At the PBEsol on r2SCAN geometries level, the intrinsic I1 fault on the (0001) plane in Hf (space group P63/mmc) (ε∥ = −2% (biaxial, in-plane, tension positive)) (remark: not checked against measurements) shows a fault energy per unit area of 185 mJ/m². According to optB88-vdW//rev-vdW-DF2, the decomposition of surface-bound CH3C(CH)N to surface-bound CH3C(C)N and hydrogen adatom on Co(0001) (remark: the same calculation in rev-vdW-DF2 missed its lab check) has an intrinsic activation energy of the surface step, from the adsorbed reactant of 0.69 eV. At the r2SCAN-D4//ωB97X-D3(BJ) level, the gas-phase dissociative electron attachment e⁻ + In(SiMe3)Cl2 → InCl2 + SiMe3⁻ (remark: not checked against measurements) shows an Eth (thermochemical, 0 K) of 1.95 eV. At the PBEsol on HSE06 geometries level, the As-B pair (As_{Si}–B_{Si}) in alpha-quartz SiO2 (charge +1, spin 1/2, about C1 symmetry, nucleus: B with 4 O at 1.38 to 1.51 Å, part of the defect, 1.49 Å from the atom with the most spin) (remark: HSE06, which gave the structure, may spread the hole too far) shows an a_iso(¹¹B) of -13.6 MHz, a b(¹¹B) (A∥ = a + 2b) of -2.17 MHz, a ¹¹B quadrupolar coupling constant CQ of -1.03 MHz and a spin-up minus spin-down electron count in the atom's Voronoi cell of -0.011 electrons. At the CCSD(T)//ωB97X-D3(BJ) level, the gas-phase ion-pair formation e⁻ + GaH3(thf) → GaH3⁻ + THF⁺ + e⁻ (thf: tetrahydrofuran) (remark: not checked against measurements) shows an Eth (thermochemical, 0 K) of 9.87 eV. At the r2SCAN+rVV10 level, scandium-doped wurtzite GaN (8.33% of cation sites) (0 GPa, Ga44Sc4N48 quasirandom supercell, single configuration) (remark: not checked against measurements) shows an open-circuit LA velocity along c, vL^D of 7.86 km s⁻¹. According to r²SCAN, a Zn atom (bonded to 4 O at 1.96 to 2.05 Å) in amorphous phase of In-Ga-Zn-O with 5:1:3 cation stoichiometry (defect-free quenched configuration #4) (remark: such values missed their lab check; a learned potential made the glass) has a ⁶⁷Zn C_Q of -7.3 MHz and a quadrupole asymmetry parameter η of 0.38. According to r2SCAN+rVV10, the reaction SiMe3(NMe2) → SiMe3* + NMe2* (dissociative adsorption) on bare (0001) surface of α-Al2O3 (1.37 nm² simulation cell) (remark: this method missed its lab check on barriers) has an Ea (relative to the adsorbed state) of 1.76 eV, an ETS relative to separated reactants of -0.60 eV and a backward reaction barrier of 0.76 eV. According to ωB97X-D3(BJ), gaseous ZrCl2(OEt) (name: dichloro(ethoxo)zirconium) has a net Hirshfeld charge on the Zr atom of 0.61 e, a partial charge per Cl atom (Hirshfeld) of -0.23 e, an ethoxide ligand charge (Hirshfeld) of -0.14 e, a Hirshfeld ρs(Zr) of 0.96, a Hirshfeld Nα − Nβ for each Cl atom of 0.01 and a net Hirshfeld spin of the OC2H5 fragment of 0.01. At the PBEsol ΔSCF on r2SCAN+rVV10 geometries level, a C atom (in C8H10O2Ru; bonded to 2 H, C and Ru; one of 2 alike) of the adsorbed product of the step Ru(dmbd)(CO)3 → Ru(dmbd)(CO)2* + CO (dmbd = 2,3-dimethylbutadiene) on β-Si3N4(0001) with 6.0 NH2 and 6.0 NH per nm² (coverage 0.67 per nm²) (remark: not checked against measurements; the product may have lower forms) shows a core-level C 1s binding-energy shift (relative to C bonded to 2 H, C and Ru in gaseous Ru(dmbd)(CO)3) of -2.09 eV. According to r²SCAN, B on Ga's site next to F on N's site in wurtzite GaN (space group P63mc) (charge 0, atom: B with 1 F at 1.44 Å and 3 N at 1.61 Å, part of the defect) has a QTAIM atomic charge of B in the ground state of 2.26 e. According to optB88-vdW//rev-vdW-DF2, D022 Al3Ti (space group I4/mmm) has an enthalpy of formation at 298 K (harmonic approximation) of -0.400 eV per atom. According to r²SCAN, WSi2 (space group I4/mmm) (C11b structure, in shear on (013) along [100], other stresses relaxed) has a length of the most stretched W–Si bond at 17.5% shear strain of 2.921 angstrom, a length of the most stretched W–Si bond at 19% shear strain of 2.974 angstrom, a length of the most stretched W–Si bond at 21% shear strain of 3.051 angstrom and a length of the most stretched W–Si bond at 24.5% shear strain of 3.251 angstrom. According to r2SCAN+rVV10, a slab model of the tetragonal HfO2 (112) surface (P42/nmc, free-standing, 8 cation layers) (planes indexed using lattice constants 3.6, 3.6, 5.2 Å, after adsorption of 3 HCl on each face of the 36 Å² cell) (remark: not checked against measurements; it may have no barrier to the lower form; sensitive to the arrangement of H; only metastable; the k-mesh can miss a band edge) has an IP (average of both sides) of 8.09 eV, an electron affinity χ (two-surface average) of 4.03 eV and a calculated electronic band gap (counting any surface states) of 4.06 eV. According to rev-vdW-DF2, the reaction CN* → C* + N* on Ir(111) precovered with 7.8 CH per nm² (periodic surface cell of 1.03 square nanometres) (remark: the barrier may be too high, as the path starts above the reactants' lowest state) has a length of the breaking C-N bond in the transition state of 1.92 angstrom, an absolute value of the transition-state imaginary frequency, frozen slab of 534 1/cm, a net charge on the adsorbate at the saddle point (Bader partitioning) of -0.91 e and a ZPVE correction to the forward barrier height of -0.07 eV. According to r2SCAN with HSE06 band edges, a P atom occupying a Cd lattice site in zinc-blende CdS (for atomic reservoirs at Δμ(P) = 0 eV and Δμ(Cd) = 0 eV, zero being the pure element) (remark: not checked against measurements) has a defect formation energy ΔHD,q (q = +2, EF = EV) of 1.07 eV, a defect formation energy ΔHD,q (q = +1, EF = EV) of 1.83 eV and a formation energy with the Fermi level at midgap of 2.88 eV.